DFT results

| Crystal | Space group | Case | Functional | Result |
|---|---|---|---|---|
| NaBBr4 | Cmcm | - | PBE0 | computed Eg^dir 6.418 eV |
| cobalt silicide (Co₂Si) | P6₃/mmc | at 10 gigapascals | DFT-r2SCAN | density of states within about 0.2 eV of the Fermi energy 0.735 states/eV per atom |